Simulation summary

orthorhombic CaCuF$_{2}$O$_{2}$Sr (Cmcm), at the lattice parameters of SrPbCuO$_{2}$F$_{2}$ by r2SCAN meta-GGA -> average DOS within approximately ±0.4 eV of the Fermi level 0.108 states/eV per atom, Hill-averaged shear modulus G$_{H}$ 41.48 GPa, Young's modulus (Voigt–Reuss–Hill average) 103.8 GPa, isotropic Poisson ratio (VRH) 0.251, polycrystalline P-wave velocity 5.449 km s⁻¹, aggregate shear-wave velocity V$_{S}$ 3.140 km s⁻¹